DFT results

ωB97X-D3(BJ) predicts that gaseous Hf(OSiH2OSiH2OH)(N(CH3)2)3 (remark: a species has a lower, rearranged form) has a μ of 1.96 D.